DFT results

4H-SiC (P63mc), B on C's site next to Mg on Si's site, 4H polytype, charge -2, spin 1/2, on the quasi-cubic site of C and the quasi-cubic site of Si, about C3v symmetry, nucleus: Mg with 3 C at 2.07 Å and 1 B at 2.21 Å, part of the defect, 2.21 Å from the atom with the most spin
functional: DD-PBE0 on HSE06 geometries
remark: the isotropic part lacks core polarization
isotropic ²⁵Mg hyperfine coupling a: -13.9 MHz
axial ²⁵Mg hyperfine coupling b (A∥ = a + 2b): -4.57 MHz

baddeleyite (zirconium(IV) oxide), magnesium dopant on a zirconium site complexed with a chlorine dopant on an oxygen site, charge 0, spin 1/2, on the O site with 3 Zr at a mean 2.09 Å, about C1 symmetry, nucleus: Mg with 5 O at 1.95 to 2.45 Å and 1 Cl at 2.34 Å, part of the defect, 2.33 Å from the atom with the most spin
functional: PBEsol on HSE06 geometries
remark: this charge is never the stable one; the isotropic part lacks core polarization
isotropic ²⁵Mg hyperfine coupling a: 1.01 MHz
axial ²⁵Mg hyperfine coupling b (A∥ = a + 2b): -0.18 MHz